Simulation summary

Crystal; Space group; Case; Functional; Result
ilmenite-type ZnSnO3; R-3; (10-11) surface, 17.5 Å film; r2SCAN+D3(BJ)-ATM; electron affinity χ 5.15 eV
(10-10) ScAl5N6 surface; P31m; 9.6 Å thick film; GGA-PBEsol; ionisation energy 5.98 eV